crystal & system & theory & remark & r(W-H) [Å] & minimum W–W bond length [Å] & length of the longest tungsten–tungsten bond [Å] & surface–adsorbate W–N bond length [Å] \\
\hline
clean W(110) & surface W atom (bonded to H and 10 W, and to N of the adsorbate; 0.1 Å above the adsorbate-free surface's top heavy atom) beside the adsorbed product of the step N2H4 → NHNH2* + H* (N2H4 dissociates at a bond to H), adsorbate coverage of 0.88 per nm² & r2SCAN+rVV10 & the product may have lower forms & 1.91 & 2.72 & 3.17 & 2.22 \\